DFT results

## CrSn₂, (0001)-cut slab, ~10 Å thick, outermost Cr replaced by W
GGA-PBE results
workfunction: 4.25 eV

## SnSiO4 [P21/c], (010) surface, 6.8 Å film
PBEsol+D3 results
remark: doubtful: it includes the strain energy of another functional's geometry
E_surf: 1.53 J/m^2

## cerussite (PbCO3) [Pnma], (010) surface, 5.2 Å film
HSE06@PBE results
computed energy gap: 5.50 eV
experiment: bulk PbCO3 (Pnma): band gap = 4.4 eV

## In₂Sb₂TeSe₅, atomically thin sheet
GGA-PBE results
remark: doubtful
electron affinity (EA): 4.91 eV

## PtNiSi₂(010) surface [Pmc2₁, #26], 17.6 Å thick film
GGA-PBEsol results
DOS within ~0.2 eV of EF: 0.442 states/eV per atom

## rutile germanium dioxide(110) surface, 12.5 Å thick film
PET-OMat-S (machine-learned potential) results
E_surf: 0.80 J/m^2

## GaAl₄P₅ [Imm2, #44]
GGA-PBE results
enthalpy of formation: -0.60 eV per atom

## PtSn₄(001) surface [Ccce, #68], 9.6 Å thick film
GGA-PBE results
DOS within ~0.2 eV of EF: 0.542 states/eV per atom

## SrCaH4, (010) film, about 14 Å thick (on the ordered crystal's own axes)
HSE results
computed energy gap: 3.50 eV

## Be₃ZnSTeSe₂(010) surface [Cm, #8], 7.6 Å thick film
MACE-MPA-0 (machine-learned potential) results
E_surf: 0.42 J/m^2

## stishovite (silica), point defect Oᵢ⁰, Si-rich limit, 24-atom supercell
GGA-PBE results
remark: doubtful: it includes the strain energy of another functional's geometry
defect formation energy: 9.75 eV

## NiHI [P63/mmc], (11-20) surface, 6.6 Å film
vdW-DF results
remark: doubtful
DOS within ~0.2 eV of EF: 0.442 states/eV per atom